compound, system, theory, remark, reaction barrier from the adsorbed state [eV], "transition-state level, with the zero of energy at the separated reactants [eV]"
"Si(100)-(2×1), with one H on each dimer atom", "reaction Si-H* + AsH3 → Si-AsH2* + H2, 1.18 nm² cell", r²SCAN+rVV10, this method missed its lab check on barriers, 2.03, 1.84
amorphous SiO2 surface with a Si-CH3 density of 4.1 nm⁻², "reaction MoCl5 → MoCl4* + Cl* (opening one of the surface's Si-O bonds), A = 1.45 nm² per cell", rev-vdW-DF2//r²SCAN+rVV10, r2SCAN+rVV10 missed its lab check on barriers; may include the release of crowding strain; one patch of a glass that a learned potential made; the slab may have a lower form, 1.79, 1.32